Simulation summary

reactant complex of the gas-phase ligand exchange Si(CH3)3(N(CH3)2) + Zn(C2H5)2 → Si(CH2CH3)(CH3)3 + Zn(N(CH3)2)(C2H5), 2S+1 = 1; ωB97X-D3(BJ); zinc–nitrogen distance for the bond that the reaction forms 2.29 Å; Mayer bond order (MBO) of the Zn–N bond created during the reaction 0.19
gaseous Zn(NEt2)2⁻, doublet, anion of: bis(diethylamido)zinc; ωB97X-D3(BJ) (remark: the ion is at best metastable); distance from central Zn to ligand N 1.957 Å; N–Zn–N angle 111 deg